DFT results

crystal & symmetry & functional & remark & result \\
\hline
trigonal Br6 Cs1 Dy1 Mn1 & #149 & HSE06 & 4f moments left out & maximum absolute local magnetic moment on Mn (atomic-sphere integration) 4.57 Bohr magnetons \\
triclinic C6H10N4O & #2 & r2SCAN+rVV10 & - & splitting of the top two valence bands 0.09 eV \\